At the r2SCAN+rVV10 level, the ZrAl₃ (001) (I4/mmm)/BaSrTi₂O₆ (110) (I4mm) [perovskite (100)] interface shows a minimum distance across the interface d_min of 1.90 Å and an interface dipole Δ of 0.0550 eV.

According to r2SCAN+rVV10, the Ba₂ZrS₄ (001) (I4/mmm)/Si (100) (Fd3̄m) interface, fit 3 has a minimum distance across the interface d_min of 2.15 Å and an interface dipole Δ of -1.78 eV.

According to r2SCAN+rVV10, the MoC (101̄0) (P6̄m2)/MgPSe₃ (0001) (R3̄) interface, fit 2 has a minimum distance across the interface d_min of 1.79 Å and an interface dipole Δ of 0.661 eV.

According to r2SCAN+rVV10, P63/mmc Zr(0001) on Pnma LaYO3(110), fit 4 has a minimum distance across the interface d_min of 2.03 Å and an interface dipole Δ of 3.32 eV.